Crystal	Symmetry	Theory	Result
Fr2Pd3Po4	Fmmm	r2SCAN+rVV10	number of electrons in occupied 4d states per Pd atom 9.2; occupied Pd 4d band centre relative to the VBM -2.66 eV; number of electrons in occupied 6p states per Po atom 4.4; occupied Po 6p band centre relative to the VBM -2.64 eV
RbHfTiN3	Cmcm	r2SCAN meta-GGA	number of electrons in occupied 4p states per Rb atom 5.9; occupied Rb 4p band centre relative to the VBM -10.26 eV; number of electrons in occupied 5d states per Hf atom 2.1; occupied Hf 5d band centre relative to the VBM -2.87 eV; number of electrons in occupied 3d states per Ti atom 2.3; occupied Ti 3d band centre relative to the VBM -2.55 eV
YbCu<sub>2</sub>Mo<sub>3</sub>O<sub>12</sub>	P2<sub>1</sub>/m	r2SCAN+U	number of electrons in occupied 5d states per Yb atom 1.0; Yb 5d-band center vs. E<sub>F</sub> (occupied states) -5.27 eV; number of electrons in occupied 4f states per Yb atom 13.2; Yb 4f-band center vs. E<sub>F</sub> (occupied states) -1.61 eV; number of electrons in occupied 3d states per Cu atom 9.4; Cu 3d-band center vs. E<sub>F</sub> (occupied states) -3.56 eV
Bi2CuSbS5	Cmc21	r2SCAN meta-GGA	number of electrons in occupied 6s states per Bi atom 1.9; occupied Bi 6s band centre relative to the VBM -10.79 eV; number of electrons in occupied 6p states per Bi atom 2.2; number of electrons in occupied 3d states per Cu atom 9.7; occupied Cu 3d band centre relative to the VBM -1.60 eV; number of electrons in occupied 5s states per Sb atom 1.9
La2NiRuB2N2	P-4m2	r2SCAN meta-GGA	number of electrons in occupied 4d states per Ru atom 7.3; Ru 4d-band center vs. E<sub>F</sub> (occupied states) -2.53 eV; number of electrons in occupied 2p states per B atom 2.1; B 2p-band center vs. E<sub>F</sub> (occupied states) -4.19 eV; number of electrons in occupied 2p states per N atom 3.9; N 2p-band center vs. E<sub>F</sub> (occupied states) -3.83 eV
Cs<sub>2</sub>Pb(SO<sub>4</sub>)<sub>2</sub>	R-3m	r2SCAN meta-GGA	number of electrons in occupied 5p states per Cs atom 5.9; occupied Cs 5p band centre relative to the VBM -6.15 eV; number of electrons in occupied 6s states per Pb atom 1.9; occupied Pb 6s band centre relative to the VBM -5.27 eV; number of electrons in occupied 6p states per Pb atom 0.8; occupied Pb 6p band centre relative to the VBM -3.89 eV
Rh<sub>2</sub>TeSeBr<sub>2</sub>	Cm	r2SCAN+rVV10	number of electrons in occupied 4d states per Rh atom 8.1; occupied Rh 4d band centre relative to the VBM -2.30 eV; number of electrons in occupied 5s states per Te atom 1.8; occupied Te 5s band centre relative to the VBM -11.48 eV; number of electrons in occupied 5p states per Te atom 3.8; occupied Te 5p band centre relative to the VBM -3.21 eV
C<sub>4</sub>H<sub>8</sub>N<sub>2</sub>O<sub>5</sub>	P2<sub>1</sub>/c	r2SCAN+rVV10	number of electrons in occupied 2p states per C atom 2.2; occupied C 2p band centre relative to the VBM -5.61 eV; number of electrons in occupied 1s states per H atom 0.5; occupied H 1s band centre relative to the VBM -6.13 eV; number of electrons in occupied 2p states per O atom 4.8; occupied O 2p band centre relative to the VBM -2.87 eV
La<sub>6</sub>Co<sub>2</sub>Ge	Immm	r2SCAN meta-GGA	number of electrons in occupied 5d states per La atom 2.3; La 5d-band center vs. E<sub>F</sub> (occupied states) -1.55 eV; number of electrons in occupied 4f states per La atom 0.2; La 4f-band center vs. E<sub>F</sub> (occupied states) -1.29 eV; number of electrons in occupied 3d states per Co atom 7.9; Co 3d-band center vs. E<sub>F</sub> (occupied states) -1.65 eV
Cs<sub>3</sub>RbV<sub>2</sub>O<sub>7</sub>	C2/m	r2SCAN meta-GGA	number of electrons in occupied 5p states per Cs atom 5.9; occupied Cs 5p band centre relative to the VBM -6.40 eV; number of electrons in occupied 4p states per Rb atom 6.0; occupied Rb 4p band centre relative to the VBM -8.96 eV; number of electrons in occupied 3d states per V atom 3.0; occupied V 3d band centre relative to the VBM -2.46 eV
Sr<sub>2</sub>VH<sub>6</sub>	Fm-3m	r2SCAN meta-GGA	number of electrons in occupied 3d states per V atom 4.0; occupied V 3d band centre relative to the VBM -0.81 eV; number of electrons in occupied 1s states per H atom 1.5; occupied H 1s band centre relative to the VBM -3.05 eV
Rh<sub>2</sub>PdPt<sub>3</sub>	P4/mmm	r2SCAN meta-GGA	number of electrons in occupied 4d states per Rh atom 8.1; Rh 4d-band center vs. E<sub>F</sub> (occupied states) -2.89 eV; number of electrons in occupied 4d states per Pd atom 9.2; Pd 4d-band center vs. E<sub>F</sub> (occupied states) -2.75 eV; number of electrons in occupied 5d states per Pt atom 8.9; Pt 5d-band center vs. E<sub>F</sub> (occupied states) -3.59 eV
Pb<sub>2</sub>Cu<sub>10</sub>O<sub>4</sub>(SeO<sub>3</sub>)<sub>4</sub>Cl<sub>7</sub>	Cm	r2SCAN+U+rVV10	number of electrons in occupied 6s states per Pb atom 1.9; occupied Pb 6s band centre relative to the VBM -6.00 eV; number of electrons in occupied 6p states per Pb atom 0.9; occupied Pb 6p band centre relative to the VBM -3.34 eV; number of electrons in occupied 3d states per Cu atom 9.3; occupied Cu 3d band centre relative to the VBM -3.40 eV
γ-TeO<sub>2</sub>	P2<sub>1</sub>2<sub>1</sub>2<sub>1</sub>	r2SCAN meta-GGA	number of electrons in occupied 5s states per Te atom 1.4; occupied Te 5s band centre relative to the VBM -8.15 eV; number of electrons in occupied 5p states per Te atom 1.9; occupied Te 5p band centre relative to the VBM -4.33 eV; number of electrons in occupied 2p states per O atom 5.0; occupied O 2p band centre relative to the VBM -2.77 eV
LaRh2Ge2	I4/mmm	r2SCAN meta-GGA	number of electrons in occupied 4s states per Ge atom 1.3; Ge 4s-band center vs. E<sub>F</sub> (occupied states) -9.41 eV; number of electrons in occupied 4p states per Ge atom 2.7; Ge 4p-band center vs. E<sub>F</sub> (occupied states) -3.64 eV
Ag<sub>5</sub>Ga<sub>4</sub>Sn	C2/m	r2SCAN meta-GGA	number of electrons in occupied 5s states per Sn atom 1.5; Sn 5s-band center vs. E<sub>F</sub> (occupied states) -6.82 eV; number of electrons in occupied 5p states per Sn atom 2.4; Sn 5p-band center vs. E<sub>F</sub> (occupied states) -3.98 eV